First-principles data

- α-In2Se3-type Ga2S3 monolayer, in a form with sixfold metals and the middle anion centred (AbCaB), on the polar form's lattice: HSE06 on r2SCAN+rVV10 geometries (remark: not checked against measurements) relative energy with respect to the polar structure 488.29 meV per 5-atom cell
- α-In2Se3-type In2S3 monolayer, at +2% biaxial strain, in a form with sixfold metals and the middle anion centred (AbCaB), on the polar form's lattice: PBEsol (remark: not checked against measurements) relative energy with respect to the polar structure 96.82 meV per 5-atom cell
- In2Se3 monolayer (α-In2Se3 type), at +4% biaxial strain, in a form that is polar, but stacked as AbBaC, on the polar form's lattice: r2SCAN (remark: not checked against measurements) relative energy with respect to the polar structure 3.08 meV per 5-atom cell
- α-In2Se3-type Ga2Se3 monolayer, in a form with sixfold metals and the middle anion moved along a lattice vector, on the polar form's lattice: r2SCAN+rVV10 (remark: not checked against measurements) relative energy with respect to the polar structure 35.32 meV per 5-atom cell